We ran DFT (r2SCAN) on cubic AuHf3N (Pm-3m, No. 221) and found that its formation enthalpy is -1.01 eV atom⁻¹.
We ran DFT (r2SCAN) on LiSiBO$_4$ (I$\bar{4}$) and found that its formation enthalpy is -2.71 eV atom⁻¹.
When SrAg$_5$In (I$\bar{4}$m2) is calculated with DFT (r2SCAN), the formation enthalpy is -0.20 eV atom⁻¹.
We ran DFT (r2SCAN) on Ti3B4H (R-3m) and found that its formation enthalpy is -0.93 eV atom⁻¹.
We ran DFT (r2SCAN) on Ce$_3$BC$_3$ (P4/mmm) and found that its formation enthalpy is -0.43 eV atom⁻¹.
When ZrBrCl$_4$ (C2) is calculated with optB86b-vdW, the formation enthalpy is -1.64 eV atom⁻¹.
We ran r2SCAN+rVV10 on Bi$_2$O$_2$(TeO$_3$) (Aem2) and found that its formation enthalpy is -1.33 eV atom⁻¹.
We ran DFT (r2SCAN) on PbFCl-type lanthanum fluoride selenide (P4/nmm) and found that its formation enthalpy is -3.34 eV atom⁻¹.